DFT results

Compound & Space group & System & Theory & Remark & Substitution energy [eV] \\
\hline
Ge2BiSb3Te8 & Cm & substitutional tin impurity at the antimony site (Sn_{Sb}) (site 2 of 3), 1 out of 9 & r2SCAN+rVV10 & - & -0.32 \\
1T-SiTe2 & P-3m1 & As substituting for Te, 1 in 36 & rVV10 & - & 0.46 \\
HgZn2S2Se & P3m1 & Mg substituting for Hg, 1 in 4 & HSE06 hybrid DFT & doubtful: it includes the strain energy of another functional's geometry & -2.76 \\
Rb4AuI2Cl & P2/m & substitutional sulfur impurity at the chlorine site (S_{Cl}), 1 out of 4 & SevenNet-l3i5+D3(BJ) (machine-learned potential) & - & 2.56 \\
V6IrGa & Pm-3 & Ge substituting for Ga, 1 in 4 & rVV10 & doubtful: it includes the strain energy of another functional's geometry & -0.28 \\
RuSn2 intermetallic & I4/mcm & substitutional strontium impurity at the ruthenium site (Sr_{Ru}), 1 out of 8 & DFT (PBEsol) & - & 1.02 \\
chalcopyrite-type zinc tin antimonide & - & substitutional lead impurity at the zinc site (Pb_{Zn}), 1 out of 10 & r2SCAN+rVV10 & doubtful: it includes the strain energy of another functional's geometry & 1.30 \\
cubic BaSnO3 & Pm-3m & Cu substituting for Sn, 1 in 7 & r2SCAN+D3(BJ)-ATM & - & 6.12 \\
Au6CuInSn8 & P-3m1 & Bi substituting for Sn (site 2 of 4), 1 in 24 & BEEF-vdW & - & 0.19 \\
lutetium disilicate (Lu2Si2O7) & P21/m & substitutional nitrogen impurity at the oxygen site (N_{O}) (site 5 of 5), 1 out of 28 & r2SCAN meta-GGA & - & 5.44 \\
Cu2CdSiS4 & Pmn21 & Au substituting for Si, 1 in 4 & MACE-MPA-0+D3(BJ) (machine-learned potential) & - & 3.34 \\
Co3Sn7 & Im-3m & Sb substituting for Sn (7-fold site), 1 in 28 & MS0 & doubtful: it includes the strain energy of another functional's geometry & 0.26 \\
barium diazide (BaN6) & P21/m & substitutional arsenic impurity at the nitrogen site (As_{N}) (site 5 of 6), 1 out of 48 & AM05 & doubtful: it includes the strain energy of another functional's geometry & 3.59 \\
Sc2CdSe4 (scandium cadmium selenide) & I41/amd & substitutional titanium impurity at the scandium site (Ti_{Sc}), 1 out of 8 & DFT (PBEsol) & - & 1.67 \\
La2PdAgSb4 & P-4m2 & Cd substituting for Pd, 1 in 4 & r2SCAN meta-GGA & - & 0.22 \\
HfZr2TiSe8 & P3m1 & Cl substituting for Se (site 7 of 8), 1 in 32 & PET-MAD-S 1.6+D3(BJ) (machine-learned potential) & - & -0.78 \\
Ca2Ni3AgSb4 (calcium nickel silver antimonide) & P-4m2 & substitutional platinum impurity at the silver site (Pt_{Ag}), 1 out of 4 & PET-MAD-S 1.6 (machine-learned potential) & - & -1.02 \\
ScRhCu2 & P4/mmm & Fe substituting for Rh, 1 in 8 & r2SCAN+rVV10 & doubtful & 2.58 \\
Mg2Ir5B2Ge & P4/mbm & Ga substituting for B, 1 in 8 & r2SCAN meta-GGA & - & 2.13 \\
ordered PbS0.625Se0.375 & P2/m & substitutional bromine impurity at the selenium site (Br_{Se}) (site 1 of 2), 1 out of 6 & r2SCAN+rVV10 & doubtful: it includes the strain energy of another functional's geometry & 0.09 \\
YSc3Cu4 intermetallic & P4/mmm & substitutional tantalum impurity at the scandium site (Ta_{Sc}) (site 3 of 3), 1 out of 12 & optPBE-vdW & doubtful: it includes the strain energy of another functional's geometry & 1.39 \\
Ti3Pt2Zn intermetallic & Pmma & substitutional magnesium impurity at the titanium site (Mg_{Ti}) (next to 6 Pt, 4 Ti and 2 Zn), 1 out of 12 & PET-OMat-S (machine-learned potential) & - & 0.48 \\
La3Bi2S (lanthanum bismuth sulfide) & P-3m1 & substitutional selenium impurity at the sulfur site (Se_{S}), 1 out of 4 & SOGGA & doubtful: it includes the strain energy of another functional's geometry & 0.24 \\
MoSi2-type Cr2Al & - & substitutional zinc impurity at the aluminum site (Zn_{Al}), 1 out of 9 & vdW-DF3-opt2 & - & 0.84 \\
Mg6RhAg intermetallic & C2/m & substitutional gold impurity at the magnesium site (Au_{Mg}) (13-fold site), 1 out of 24 & HSE06 hybrid DFT & - & -0.34 \\
Ti2Rh6B (titanium rhodium boride) & Fm-3m & substitutional tantalum impurity at the titanium site (Ta_{Ti}), 1 out of 8 & DFT (PBEsol) & - & 0.28 \\
Sc7CBr12 & R3 & Se substituting for Br (site 3 of 4), 1 in 24 & DFT (PBEsol) & - & 0.68 \\
Ni2Cu4Al9 intermetallic & P-3m1 & substitutional silver impurity at the nickel site (Ag_{Ni}), 1 out of 6 & PET-OMat-S (machine-learned potential) & - & 2.00 \\
Mo2GaC MAX phase & P63/mmc & Se substituting for C, 1 in 8 & r2SCAN+D3(BJ)-ATM & - & 2.55 \\
CsRbAs3 (cesium rubidium arsenide) & Fmmm & substitutional strontium impurity at the cesium site (Sr_{Cs}), 1 out of 6 & r2SCAN+D3(BJ)-ATM+SOC & doubtful: it includes the strain energy of another functional's geometry & 0.34 \\
ordered InTe0.4Se0.4S0.2 & R3m & substitutional iodine impurity at the sulfur site (I_{S}), 1 out of 4 & DFT-LDA & doubtful: it includes the strain energy of another functional's geometry & 0.41 \\
Sr2MgRh4Ge3 (strontium magnesium rhodium germanide) & C222 & substitutional bismuth impurity at the germanium site (Bi_{Ge}) (4-fold site), 1 out of 9 & DFT (PBEsol) & - & 0.55 \\